Computed values

Within G0W0 from r2SCAN + r2SCAN relaxation energies, Ni on Sc's site in cubic Sc2O3 (Ia-3) (on the 8a site with 6 O neighbours at a mean 2.12 Å) (remark: less sure for a partly filled d or f shell; the host's gap may be too narrow; not converged with the cell's size; not checked against measurements) is found to have a (+/0) CTL above the VBM of 1.90 eV. Within DD-RSH-CAM, a Ruᵢ center in normal spinel magnesium aluminium oxide (remark: a lower state may be missing; the guest may have taken a host atom's site; less sure for a partly filled d or f shell; an unsure finite-size correction; the carriers may be the host's own; a charge may not be stable; the host's gap may be too wide; this method missed its lab check) is found to have a (5+/4+) CTL above the VBM of 1.29 eV and a (5+/4+) CTL below the CBM of 7.94 eV.